mBEEF gives the (0 1 0) facet of SiSn (#58) (H-terminated 12.7 Å slab) a valence band maximum below the vacuum level of 4.94 eV.

HSE06 predicts that the (0 1 0) facet of K2TlBr3 (#71) (d_slab = 9.8 Å) has a valence band maximum below the vacuum level of 6.22 eV.

PBEsol gives the (0 1 0) facet of SrSbS2I (#11) (d_slab = 15.7 Å) a valence band maximum below the vacuum level of 5.23 eV.

HSE06 gives the (010) surface of Na4LiI5 (Immm) (12.7 Å film) a valence band maximum below the vacuum level of 6.60 eV.

PBEsol predicts that the (11-20) facet of Na2CdSTe (#156) (d_slab = 11.4 Å) has a valence band maximum below the vacuum level of 4.71 eV.

r2SCAN gives the (10-10) facet of InNiF6 (#148) (d_slab = 5.8 Å) a valence band maximum below the vacuum level of 9.13 eV.

r²SCAN+rVV10 predicts that the (1 1 0) facet of BaCuMnSe3 (#63) (d_slab = 3.8 Å) has a valence band maximum below the vacuum level of 4.63 eV.

r²SCAN+rVV10 predicts that a 2D slab of chromium selenide bromide (CrSeBr) has a valence band maximum below the vacuum level of 6.35 eV.

HSE06 gives a 2D slab of PdN2O6 (#14) (layer count 2) a valence band maximum below the vacuum level of 8.30 eV.

HSEsol predicts that the (110) surface of K3In2Br5 (I4/mmm) (9.8 Å film) has a valence band maximum below the vacuum level of 5.13 eV.

r2SCAN gives the (001) surface of RuSe2 (Pa-3) (9.0 Å film) a valence band maximum below the vacuum level of 5.07 eV.

PBEsol predicts that the (1 0 0) facet of CaAg2SnS4 (#121) (d_slab = 6.1 Å) has a valence band maximum below the vacuum level of 5.26 eV.

HSE06+D3 gives a 2D slab of WMoS2Se2 (#10) (layer count 3) (remark: doubtful) a valence band maximum below the vacuum level of 5.82 eV.

OFR2 gives the (1 0 0) facet of ScCuOS (#129) (d_slab = 14.4 Å) (remark: doubtful: the cells may differ in a second way, such as a distortion that only some of them made, so their differences needn't come from the stated change) a valence band maximum below the vacuum level of 4.05 eV.

HSE06 gives the (11-20) facet of InAl3N2As2 (#156) (d_slab = 5.5 Å) a valence band maximum below the vacuum level of 5.51 eV.

LDA gives the (11-20) facet of MoZnInF6 (#149) (d_slab = 8.2 Å) a valence band maximum below the vacuum level of 4.37 eV.

rVV10 gives a 2D slab of Hf3S4SeTe (#8) (1 monolayer) a valence band maximum below the vacuum level of 5.24 eV.

HSE06 gives the (001) surface of K2SbBr5 (C2) (15.7 Å film) a valence band maximum below the vacuum level of 6.12 eV.

MS-PBEl gives the (0 1 0) facet of Y2ScN3 (#71) (d_slab = 7.1 Å) a valence band maximum below the vacuum level of 3.10 eV.

r²SCAN+D3(BJ)-ATM predicts that the (010) surface of Cd2Hg3S3Se2 (Imm2) (6.3 Å film) has a valence band maximum below the vacuum level of 5.57 eV.

r2SCAN gives the (10-10) facet of cesium chlorostannate (Cs2SnCl6) (#164) (d_slab = 18.7 Å) a valence band maximum below the vacuum level of 6.56 eV.

PBEsol gives the (1 0 1) facet of tristrontium aluminate (Sr3Al2O6) (#139) (d_slab = 11.0 Å) a valence band maximum below the vacuum level of 4.50 eV.

r2SCAN predicts that the (1 0 0) facet of Mg2CdSe2Te (#36) (d_slab = 13.0 Å) has a valence band maximum below the vacuum level of 6.13 eV.

HSE06 gives a (11-20)-oriented film of Ga3AlPSb3 (thickness: approx. 8 Å, indexing: ordered cell, substitution: Bi for outermost Sb) a valence band maximum below the vacuum level of 4.79 eV.